DFT results

formula	space group	system	functional	lowest q = 0 optical phonon frequency ν_opt (minus sign if imaginary) [cm^-1]
C₂H₆Zn	P2₁/c, monoclinic	-	DFT (LDA)	32.81
NiCu₅Al₄	P3m1, trigonal	-	SevenNet-l3i5 (machine-learned potential)	37.33
U₂Rh₂Ga	P4/mbm, tetragonal	-	DFT (PBEsol)	58.23
VFeCoSi	P4₂22, tetragonal	-	PET-OMat-S (machine-learned potential)	146.7
ZrHfSnTe6	P3m1	-	rev-vdW-DF2	16.53
C₃H₅N₃O₄	Cc, monoclinic	external pressure of 1.5 GPa	rVV10	62.15
MnFe3Ga4	R3	-	PET-OMat-S (machine-learned potential)	79.17
BaBi₂In₂O₇	R32, rhombohedral	-	MACE-MPA-0 (machine-learned potential)	-112.5